Calculated properties

beta-Si3N4, Os substituting for Si (Os_Si), charge 0, atom: Si with 4 N at 1.71 to 1.78 Å, 3.6 Å from the defect by HSE06 ΔSCF on r2SCAN geometries (remark: such values missed their lab check; the frozen core may make Si's shifts 10 to 20% too large) -> Si 2p core-level binding energy shift from the defect-free crystal 0.23 eV